DFT results

With rVV10, we obtain for In2GaYN4 [Pm] a calculated Eg (direct) of 0.629 eV. With SevenNet-0 (machine-learned potential), we obtain for orthorhombic Mg₂ScNbO₆ [Pmm2] a minimum optical phonon frequency ω_min at the Γ point (imaginary modes negative) of -207.4 1/cm. Calculations on Cu3In2AlO6 [C2/m] with GGA-PBE yield a heat of formation of -1.40 eV/atom. With optB88-vdW, we obtain for cubic Sr₂ZrPbO₆ [Fm3̄m] a conduction-band effective mass of 0.37 m0. Calculations on BaCu2PBr [I4mm] (+2% biaxial strain in the (001) plane) with GGA-PBE yield a strain-induced change in total energy of 4.925 meV atom⁻¹ and an average in-plane stress (σxx + σyy)/2 (tensile > 0) of 1.670 GPa. Calculations on AuAg9In2 [P4/mmm] with MACE-MPA-0 (machine-learned potential) yield a V/N of 18.6 Å3/atom. Calculations on VFe2Si [Fm-3m] (on the lattice of MnFe2Si) with WC yield a N(E) within ~0.2 eV of EF of 0.922 states/eV per atom, an average Fermi velocity of 1.657 10⁵ m/s, a spin polarization near the Fermi level of 80.20 % and a largest local magnetic moment (spin contribution) of 0.439 μB. With LDA, we obtain for orthorhombic ordered Na₀.₇₅Rb₀.₂₅F [Imma] (ordering with Imma symmetry, 50% of pairs unlike) a calculated energy band gap of 4.46 eV.